Simulation summary

- Zn$_5$MgS$_6$ (C222), -1% [001] uniaxial strain: DFT-r2SCAN largest Mg–ligand distance in the first coordination shell 2.419 angstrom, average Poisson strain 0.390 %
- Zn$_2$HgMgTe$_4$ (Amm2), (010) plane strained biaxially by +1%: DFT-HSE06 largest Mg–ligand distance in the first coordination shell 2.801 angstrom, out-of-plane strain ε$_⊥$ for the (010) orientation -0.786 %
- MgSn3PbSe5 (Cm), +1% uniaxial strain along [001]: DFT-HSE06 largest Mg–ligand distance in the first coordination shell 2.887 angstrom
- MgCd2SnO4 (Imm2), at 15 GPa: DFT-r2SCAN largest Mg–ligand distance in the first coordination shell 1.983 angstrom, ΔV/V$_0$ -26.78 %
- trimagnesium diphosphide (C2/m), (001) plane strained biaxially by -2.4%: DFT-HSE06 largest Mg–ligand distance in the first coordination shell 3.028 angstrom, out-of-plane strain ε$_⊥$ for the (001) orientation 1.298 %
- Cu$_4$Mg$_2$SiGeS$_6$Se$_2$ (Cm), pressurized to 5 GPa: DFT-r2SCAN largest Mg–ligand distance in the first coordination shell 2.529 angstrom, ΔV/V$_0$ -5.622 %
- MgSn$_2$O$_3$ (Pmn2$_1$), (001) plane strained biaxially by +1%: DFT-r2SCAN largest Mg–ligand distance in the first coordination shell 1.926 angstrom, out-of-plane strain ε$_⊥$ for the (001) orientation -0.791 %
- Zn$_3$Mg$_3$S$_5$Se (P1), +2.4% [100] uniaxial strain: DFT-HSE06 largest Mg–ligand distance in the first coordination shell 2.578 angstrom, average Poisson strain -0.779 %